We ran PBEsol on Cr2Pt2N (chromium platinum nitride) (P63/mmc, hexagonal) and found that its K0 is 308 GPa.
We ran r2SCAN on ZnGa2GeAs4 (I-42m, tetragonal) and found that its K0 is 71 GPa.
When full-Heusler Fe2VSi is calculated with r2SCAN, the K0 is 208 GPa.
When Ba2NdBiO6 (barium neodymium bismuth oxide) (P21/c, monoclinic) is calculated with r2SCAN, the K0 is 120 GPa.
When Mg2PdO4 (P4122) is calculated with r²SCAN+rVV10, the K0 is 162 GPa.
We ran r²SCAN+U on SrBi2O4 (strontium bismuth oxide) (C2/c, monoclinic) and found that its K0 is 27 GPa.
When HgPtO2 (mercury platinum oxide) (P21/c, monoclinic) is calculated with r2SCAN, the K0 is 113 GPa.
We ran r2SCAN on Ni4Cu2Be3Si3 (nickel copper beryllium silicide) (I4/mmm, tetragonal) and found that its K0 is 194 GPa.